compound & case & method & remark & thermodynamic threshold energy at 0 K [eV] \\
\hline
gas-phase dissociative electron attachment e⁻ + ScCl3(NHMe2) → ScCl2(NHMe2)⁻ + Cl & - & PBE0-D3(BJ)//ωB97X-D3(BJ) & not checked against measurements; a ground state's spin is unsure & 4.99 \\
electron-attachment-induced cleavage of vapor-phase SiH$_3$(NC$_4$H$_8$) into neutral SiH$_2$(NC$_4$H$_8$) and the atomic hydrogen anion & ligand: pyrrolidino & B2GP-PLYP-D3(BJ)//ωB97X-D3(BJ) & not checked against measurements & 3.17 \\